Calculated properties

HCOOH* decomposition to COOH* + H* over Rh(111) in the presence of coadsorbed ethylcyclopentadienyl (EtCp) at 1.9 nm⁻², 1.57 nm² cell by harmonic transition-state theory on r²SCAN+rVV10//rev-vdW-DF2 (remark: the same calculation in rev-vdW-DF2 missed its lab check on clean surfaces' barriers; the slab's lower magnetic state isn't used) → lg(k_fwd/s⁻¹) at 200 °C 8.8, lg(k_fwd/s⁻¹) at 300 °C 9.5, lg(k_fwd/s⁻¹) at 400 °C 10.0, log10 of the reverse rate coefficient in s⁻¹ per surface site at 300 °C, for unit coverages of the reacting species 1.9
reaction Ru(C6H6)(chd)* → Ru(cyclo[CCHCHCHCHCH])(chd)* + H* on Al-terminated RuAl(100) precovered with 22.3 Ru per nm², 1.61 nm² cell, chd: 1,3-cyclohexadiene by harmonic transition-state theory on r²SCAN+rVV10//rev-vdW-DF2 (remark: the same calculation in rev-vdW-DF2 missed its lab check on clean surfaces' barriers; the surface itself rearranges; may include the slab's own magnetism; an adsorbate's ring lies on the surface, and has nearly left its metal; it may split as it lands; the barrier may be far too high, as the path may not begin at the reactant's lowest pose; the program warned about an electronic state; the search may have missed a lower arrangement of the layer; a lower path, on which other bonds change too, may exist; the barrier may be too low, as DFT didn't follow the whole path; may be too fast, as any rise to the separated fragments isn't counted) → lg(k_fwd/s⁻¹) at 200 °C -2.1, lg(k_fwd/s⁻¹) at 300 °C 0.5, lg(k_fwd/s⁻¹) at 400 °C 2.4
the reaction Ta(CH3)3Cl2* → Ta(CH2)(CH3)2Cl2* + H* on Si-terminated TaSi2(10-12) precovered with 6.5 CH3 per nm², 1.53 nm² cell by harmonic transition-state theory on optB88-vdW//rev-vdW-DF2 (remark: the same calculation in rev-vdW-DF2 missed its lab check on clean surfaces' barriers; the surface itself rearranges; the layer rearranges into a higher form than its reference, and a lower one may exist; a lower path, on which other bonds change too, may exist; may be too fast, as any rise to the separated fragments isn't counted) → lg(k_fwd/s⁻¹) at 200 °C -10.4, lg(k_fwd/s⁻¹) at 300 °C -7.2, lg(k_fwd/s⁻¹) at 400 °C -5.0, log10(reaction probability per collision from the gas) at 300 °C, site blocking by the layer ignored -19.1
reaction Ru(CH2CHCHCH2)(PhEt)* → Ru(CH2CHCHCH)(PhEt)* + H* on Ru(0001) precovered with 7.5 H per nm², 1.59 nm² cell, PhEt: ethylbenzene by harmonic transition-state theory on RPBE//rev-vdW-DF2 (remark: a bond is so stretched that an adsorbate may be little more than its pieces; the barrier may be far too high, as the path may not begin at the reactant's lowest pose; may be too fast, as any rise to the separated fragments isn't counted) → lg(k_fwd/s⁻¹) at 200 °C 4.2, lg(k_fwd/s⁻¹) at 300 °C 5.6, lg(k_fwd/s⁻¹) at 400 °C 6.6
the reaction AlH(Me-amd)* → AlH* + Me-amd* on Al/Cu-terminated η2-CuAl(001) (axes b < c < a), Me-amd: N,N'-dimethylacetamidinate by harmonic transition-state theory on RPBE//rev-vdW-DF2 → lg(k_fwd/s⁻¹) at 200 °C 6.0, lg(k_fwd/s⁻¹) at 300 °C 7.3, lg(k_fwd/s⁻¹) at 400 °C 8.3, log10 of the reverse rate coefficient in s⁻¹ per surface site at 300 °C, for unit coverages of the reacting species 4.4
splitting of adsorbed Al(CH3)2Cp into adsorbed Al(CH3)2 and adsorbed cyclopentadienyl on Al/Co-terminated CoAl(110) by harmonic transition-state theory on optB88-vdW//rev-vdW-DF2 (remark: the same calculation in rev-vdW-DF2 missed its lab check on barriers; an adsorbate's ring lies on the surface, and has nearly left its metal; a lower path, on which other bonds change too, may exist; further bonds break past the saddle) → lg(k_fwd/s⁻¹) at 200 °C 10.7, lg(k_fwd/s⁻¹) at 300 °C 11.1, lg(k_fwd/s⁻¹) at 400 °C 11.3
reaction Ni(EtCp)2* + O* → Ni(EtCp)* + cyclo[C(CH2CH3)(O)CHCHCHCH]* on Ni(111) by harmonic transition-state theory on r²SCAN+rVV10//rev-vdW-DF2 (remark: the same calculation in rev-vdW-DF2 missed its lab check on barriers; the path may rise further; only an estimate, as no saddle converged) → common logarithm of the rate constant of the forward reaction in s⁻¹ per site, at 200 °C and unit coverages 8.6, common logarithm of the rate constant of the forward reaction in s⁻¹ per site, at 300 °C and unit coverages 9.2, common logarithm of the rate constant of the forward reaction in s⁻¹ per site, at 400 °C and unit coverages 9.6, log10 of the reverse rate coefficient in s⁻¹ per surface site at 300 °C, for unit coverages of the reacting species 3.5
surface reaction CHNH2* → CNH2* + H* over θ-CuAl2(101) (Al/Cu termination) by harmonic transition-state theory on r²SCAN+rVV10//rev-vdW-DF2 (remark: the same calculation in rev-vdW-DF2 missed its lab check on barriers) → lg(k_fwd/s⁻¹) at 200 °C 1.3, lg(k_fwd/s⁻¹) at 300 °C 3.6, lg(k_fwd/s⁻¹) at 400 °C 5.2, log10 of the reverse rate coefficient in s⁻¹ per surface site at 300 °C, for unit coverages of the reacting species 5.8
reaction MoH2Cp2* → MoH2(Cp)* + (Cp)* on Mo(110) precovered with 1.1 (Cp) per nm², 1.75 nm² cell by harmonic transition-state theory on rev-vdW-DF2 (remark: this method missed its lab check on clean surfaces' barriers; an adsorbate's ring lies on the surface, and has nearly left its metal; it may split as it lands; may be too fast, as any rise to the separated fragments isn't counted) → lg(k_fwd/s⁻¹) at 200 °C 10.8, lg(k_fwd/s⁻¹) at 300 °C 11.2, lg(k_fwd/s⁻¹) at 400 °C 11.5
TiCl4* + SiI3* → TiCl3* + SiClI3* on the Si/Ti-terminated C54-TiSi2(131) surface, Miller indices referred to axes a < b < c by harmonic transition-state theory on optB88-vdW//rev-vdW-DF2 (remark: the same calculation in rev-vdW-DF2 missed its lab check on barriers; the saddle has no imaginary mode on a rigid slab; close to its periodic image, so may depend on the cell's size; a much lower path may exist; a reactant or product has no intact minimum; further bonds break past the saddle) → common logarithm of the rate constant of the forward reaction in s⁻¹ per site, at 200 °C and unit coverages -2.5, common logarithm of the rate constant of the forward reaction in s⁻¹ per site, at 300 °C and unit coverages 0.2, common logarithm of the rate constant of the forward reaction in s⁻¹ per site, at 400 °C and unit coverages 2.1
surface reaction MoI4_ad → MoI3_ad + I_ad on Si-terminated MoSi2(112) (tetragonal phase) in the presence of 8.1 coadsorbed Cl per nm², 1.24 nm² cell by harmonic transition-state theory on optB88-vdW//rev-vdW-DF2 (remark: the same calculation in rev-vdW-DF2 missed its lab check on clean surfaces' barriers; the surface itself rearranges; it may split as it lands; the layer has a lower arrangement that the search missed; the layer rearranges into a higher form than its reference, and a lower one may exist; may include a further rebuilding of the surface; no saddle, and the path may rise further; may be too fast, as any rise to the separated fragments isn't counted) → lg(k_fwd/s⁻¹) at 200 °C -10.4, lg(k_fwd/s⁻¹) at 300 °C -6.6, lg(k_fwd/s⁻¹) at 400 °C -3.9
reaction Co(tmeda)Cl2* → CoCl2* + tmeda* on Si-terminated CoSi2(111) precovered with 6.1 I per nm², 1.49 nm² cell, tmeda: tetramethylethylenediamine by harmonic transition-state theory on optB88-vdW//rev-vdW-DF2 (remark: the same calculation in rev-vdW-DF2 missed its lab check on clean surfaces' barriers; an adsorbed state may be short-lived; the layer rearranges into a higher form than its reference, and a lower one may exist; the search may have missed a lower arrangement of the layer; getting through the layer probably has a higher barrier; may be too fast, as any rise to the separated fragments isn't counted) → lg(k_fwd/s⁻¹) at 200 °C 8.0, lg(k_fwd/s⁻¹) at 300 °C 8.9, lg(k_fwd/s⁻¹) at 400 °C 9.6
the reaction Ir(CH2CHCH2)3* + O* → Ir(CH2CHCH2)2* + CH2CH(CH2)O* on Ir(111) precovered with 5.0 O per nm², 1.61 nm² cell by harmonic transition-state theory on r²SCAN+rVV10//rev-vdW-DF2 (remark: the same calculation in rev-vdW-DF2 missed its lab check on clean surfaces' barriers; a lower path may have been missed; only an estimate, as no saddle converged; may be too fast, as any rise to the separated fragments isn't counted) → common logarithm of the rate constant of the forward reaction in s⁻¹ per site, at 200 °C and unit coverages 3.1, common logarithm of the rate constant of the forward reaction in s⁻¹ per site, at 300 °C and unit coverages 4.7, common logarithm of the rate constant of the forward reaction in s⁻¹ per site, at 400 °C and unit coverages 5.8
H2O* + O* → 2 OH* on the Al-terminated Ni2Al3(10-11) surface by harmonic transition-state theory on r²SCAN+rVV10//rev-vdW-DF2 (remark: the same calculation in rev-vdW-DF2 missed its lab check on barriers) → common logarithm of the rate constant of the forward reaction in s⁻¹ per site, at 200 °C and unit coverages 10.6, common logarithm of the rate constant of the forward reaction in s⁻¹ per site, at 300 °C and unit coverages 10.8, common logarithm of the rate constant of the forward reaction in s⁻¹ per site, at 400 °C and unit coverages 10.9, log10 of the reverse rate coefficient in s⁻¹ per surface site at 300 °C, for unit coverages of the reacting species 4.7
reaction CH* → C* + H* on Al-terminated D023-ZrAl3(110) by harmonic transition-state theory on optB88-vdW//rev-vdW-DF2 (remark: the same calculation in rev-vdW-DF2 missed its lab check on barriers; the surface itself rearranges) → lg(k_fwd/s⁻¹) at 200 °C -3.0, lg(k_fwd/s⁻¹) at 300 °C -0.2, lg(k_fwd/s⁻¹) at 400 °C 1.8, log10 of the reverse rate coefficient in s⁻¹ per surface site at 300 °C, for unit coverages of the reacting species 4.7
fragmentation of surface-bound Al(CH3)2Cl into Al(CH3)Cl and CH3 adsorbates on Al-terminated Al3Ta(110) after preadsorption of 15.1 × 10¹⁴ F atoms/cm², 1.4 nm² cell by harmonic transition-state theory on r²SCAN+rVV10//rev-vdW-DF2 (remark: the same calculation in rev-vdW-DF2 missed its lab check on clean surfaces' barriers; the surface itself rearranges; the layer rearranges into a lower form than its reference; the layer has a lower arrangement that the search missed; the saddle has no imaginary mode on a rigid slab; counts from the reactant's rearranged layer; the search may have missed a lower arrangement of the layer; may include a further rebuilding of the surface; may be too fast, as any rise to the separated fragments isn't counted) → lg(k_fwd/s⁻¹) at 200 °C -8.8, lg(k_fwd/s⁻¹) at 300 °C -5.3, lg(k_fwd/s⁻¹) at 400 °C -2.8
reaction NiCp(NO)* → Ni(Cp)* + NO* on Si-terminated NiSi2(111) precovered with 2.6 N(CH3)2 per nm², 1.15 nm² cell by harmonic transition-state theory on RPBE//rev-vdW-DF2 (remark: may be too fast, as any rise to the separated fragments isn't counted; the reactant is unbound in this method, so this means little) → lg(k_fwd/s⁻¹) at 200 °C 8.1, lg(k_fwd/s⁻¹) at 300 °C 8.9, lg(k_fwd/s⁻¹) at 400 °C 9.4
bond scission RuF5* → RuF4* + F* on Ru/Si-terminated CsCl-structure RuSi(110) bearing 16.5 Ru per nm², 0.97 nm² cell by harmonic transition-state theory on RPBE//rev-vdW-DF2 (remark: the program warned about an electronic state; it may split as it lands; may be too fast, as any rise to the separated fragments isn't counted) → lg(k_fwd/s⁻¹) at 200 °C 10.5, lg(k_fwd/s⁻¹) at 300 °C 11.1, lg(k_fwd/s⁻¹) at 400 °C 11.5
dissociation of adsorbed SiHCl3 into adsorbed SiCl3 and H on the Si/Ti-terminated Ti5Si3(0001) surface by harmonic transition-state theory on rev-vdW-DF2 (remark: this method missed its lab check on barriers; the program warned about an electronic state; it probably has a faster way to split) → lg(k_fwd/s⁻¹) at 200 °C 9.7, lg(k_fwd/s⁻¹) at 300 °C 10.2, lg(k_fwd/s⁻¹) at 400 °C 10.6, log10 of the reverse rate coefficient in s⁻¹ per surface site at 300 °C, for unit coverages of the reacting species -2.1, base-10 logarithm of the reactive sticking coefficient at 300 °C 0.0
Br-transfer step from adsorbed SiBr(CH3)2 to the W(110) surface, SiBr(CH3)2* → Si(CH3)2* + Br* by harmonic transition-state theory on optB88-vdW//rev-vdW-DF2 (remark: the same calculation in rev-vdW-DF2 missed its lab check on barriers) → lg(k_fwd/s⁻¹) at 200 °C 11.4, lg(k_fwd/s⁻¹) at 300 °C 11.5, lg(k_fwd/s⁻¹) at 400 °C 11.6, log10 of the reverse rate coefficient in s⁻¹ per surface site at 300 °C, for unit coverages of the reacting species -11.8
reaction between adsorbed cyclopentadienyl and an adsorbed oxygen atom on copper (111) giving cyclo[CCHCHCHCH] and OH (both adsorbed) by harmonic transition-state theory on RPBE//rev-vdW-DF2 → common logarithm of the rate constant of the forward reaction in s⁻¹ per site, at 200 °C and unit coverages 1.9, common logarithm of the rate constant of the forward reaction in s⁻¹ per site, at 300 °C and unit coverages 3.8, common logarithm of the rate constant of the forward reaction in s⁻¹ per site, at 400 °C and unit coverages 5.1, log10 of the reverse rate coefficient in s⁻¹ per surface site at 300 °C, for unit coverages of the reacting species 9.0
SiI2CH3* → CH3* + SiI2* on Si-terminated Mo5Si3(110) by harmonic transition-state theory on rev-vdW-DF2 (remark: this method missed its lab check on barriers) → lg(k_fwd/s⁻¹) at 200 °C 0.0, lg(k_fwd/s⁻¹) at 300 °C 2.2, lg(k_fwd/s⁻¹) at 400 °C 3.8, log10 of the reverse rate coefficient in s⁻¹ per surface site at 300 °C, for unit coverages of the reacting species 0.3
reaction ScCp3* → Sc(cyclo[CCHCHCHCH])Cp2* + H* on Al/Sc-terminated Al3Sc(111) precovered with 2.5 (Cp) per nm², 2.03 nm² cell by harmonic transition-state theory on r²SCAN+rVV10//rev-vdW-DF2 (remark: the same calculation in rev-vdW-DF2 missed its lab check on clean surfaces' barriers; the surface itself rearranges; an adsorbed state may be short-lived; only an estimate, as no saddle converged; may be too fast, as any rise to the separated fragments isn't counted) → lg(k_fwd/s⁻¹) at 200 °C 5.3, lg(k_fwd/s⁻¹) at 300 °C 6.8, lg(k_fwd/s⁻¹) at 400 °C 7.8
the reaction Rh(CH2CHCH2)(CO)2* → Rh(CO)2* + CH2CHCH2* on Al/Rh-terminated RhAl(110) precovered with 15.8 Rh per nm², 1.01 nm² cell by harmonic transition-state theory on rev-vdW-DF2 (remark: this method missed its lab check on clean surfaces' barriers; it may split as it lands; the saddle is mainly another motion than the bond's breaking; may be too fast, as any rise to the separated fragments isn't counted) → lg(k_fwd/s⁻¹) at 200 °C -0.7, lg(k_fwd/s⁻¹) at 300 °C 1.6, lg(k_fwd/s⁻¹) at 400 °C 3.3
dissociation step Si3H8(a) → SiH3SiH2(a) + SiH3(a) on the Si-terminated Mo3Si(110) slab with extra Si preadsorbed at an areal density of 8.9 nm⁻², 1.35 nm² cell by harmonic transition-state theory on RPBE//rev-vdW-DF2 (remark: the reactant is unbound in this method, so this means little) → lg(k_fwd/s⁻¹) at 200 °C 2.1, lg(k_fwd/s⁻¹) at 300 °C 3.8, lg(k_fwd/s⁻¹) at 400 °C 4.9
reaction Zr(CH3O)(MeCp)2(CH3)* → Zr(CH3O)(MeCp)2* + CH3* on Si-terminated ZrSi2(021) (axes c < a < b) by harmonic transition-state theory on optB88-vdW//rev-vdW-DF2 (remark: the same calculation in rev-vdW-DF2 missed its lab check on barriers; only an estimate, as no saddle converged) → lg(k_fwd/s⁻¹) at 200 °C 11.3, lg(k_fwd/s⁻¹) at 300 °C 11.8, lg(k_fwd/s⁻¹) at 400 °C 12.1, log10 of the reverse rate coefficient in s⁻¹ per surface site at 300 °C, for unit coverages of the reacting species 3.1, base-10 logarithm of the reactive sticking coefficient at 300 °C 0.0
H loss from adsorbed CoH(PF3)4 to give Co(PF3)4* and H* on the Co/Si termination of CoSi(100) after preadsorption of 2.6 N(CH3)2/nm², 1.56 nm² cell by harmonic transition-state theory on rev-vdW-DF2 (remark: this method missed its lab check on clean surfaces' barriers; it may split as it lands; may be too fast, as any rise to the separated fragments isn't counted) → lg(k_fwd/s⁻¹) at 200 °C 9.9, lg(k_fwd/s⁻¹) at 300 °C 10.5, lg(k_fwd/s⁻¹) at 400 °C 10.8
reaction Pt(CH2CHCH2)2* → Pt(CH2CHCH2)* + CH2CHCH2* on Si-terminated PtSi(011) (axes b < a < c) precovered with 5.7 Cl per nm², 1.58 nm² cell by harmonic transition-state theory on RPBE//rev-vdW-DF2 (remark: the saddle is mainly another motion than the bond's breaking; may be too fast, as any rise to the separated fragments isn't counted; the reactant is unbound in this method, so this means little) → lg(k_fwd/s⁻¹) at 200 °C 12.3, lg(k_fwd/s⁻¹) at 300 °C 12.5, lg(k_fwd/s⁻¹) at 400 °C 12.6
reaction cyclo[C(CH3)CH2CH2CHCH]* → MeCpH* + H* on Si-terminated HfSi(210) (axes b < c < a), MeCpH: 1-methylcyclopentadiene by harmonic transition-state theory on optB88-vdW//rev-vdW-DF2 (remark: the same calculation in rev-vdW-DF2 missed its lab check on barriers) → lg(k_fwd/s⁻¹) at 200 °C 8.3, lg(k_fwd/s⁻¹) at 300 °C 9.2, lg(k_fwd/s⁻¹) at 400 °C 9.8, log10 of the reverse rate coefficient in s⁻¹ per surface site at 300 °C, for unit coverages of the reacting species 8.9
reaction Hf(CH3O)(MeCp)2(NH3)* → Hf(CH3OH)(MeCp)2(NH2)* on Hf/N-terminated HfN(100) by harmonic transition-state theory on optB88-vdW//rev-vdW-DF2 (remark: the same calculation in rev-vdW-DF2 missed its lab check on barriers; the path's real top is probably higher; only an estimate, as no saddle converged) → lg(k_fwd/s⁻¹) at 200 °C 1.1, lg(k_fwd/s⁻¹) at 300 °C 2.9, lg(k_fwd/s⁻¹) at 400 °C 4.2, log10 kr (s⁻¹) for the reverse reaction at 300 °C 7.6
decomposition of Si3H8* to SiH3SiH2* + SiH3* on Cp-covered Ni/Si-terminated NiSi(111) at 1.9 Cp/nm², 1.54 nm² cell by harmonic transition-state theory on r²SCAN+rVV10//rev-vdW-DF2 (remark: the same calculation in rev-vdW-DF2 missed its lab check on clean surfaces' barriers) → lg(k_fwd/s⁻¹) at 200 °C 4.7, lg(k_fwd/s⁻¹) at 300 °C 5.8, lg(k_fwd/s⁻¹) at 400 °C 6.6, log10 of the reverse rate coefficient in s⁻¹ per surface site at 300 °C, for unit coverages of the reacting species -8.6, log10(reaction probability per collision from the gas) at 300 °C, site blocking by the layer ignored -6.1
reaction Ni(tmeda)Cl* + Al(CH3)3Cl* → Ni(tmeda)(CH3)Cl* + Al(CH3)2Cl* on Al-terminated NiAl(100), tmeda: tetramethylethylenediamine by harmonic transition-state theory on r²SCAN+rVV10//rev-vdW-DF2 (remark: the same calculation in rev-vdW-DF2 missed its lab check on barriers; a bond is so stretched that an adsorbate may be little more than its pieces; close to its periodic image, so may depend on the cell's size; the barrier may be far too high, as the path may not begin at the reactant's lowest pose; only an estimate, as no saddle converged) → common logarithm of the rate constant of the forward reaction in s⁻¹ per site, at 200 °C and unit coverages 2.9, common logarithm of the rate constant of the forward reaction in s⁻¹ per site, at 300 °C and unit coverages 4.7, common logarithm of the rate constant of the forward reaction in s⁻¹ per site, at 400 °C and unit coverages 6.0, log10 of the reverse rate coefficient in s⁻¹ per surface site at 300 °C, for unit coverages of the reacting species 7.6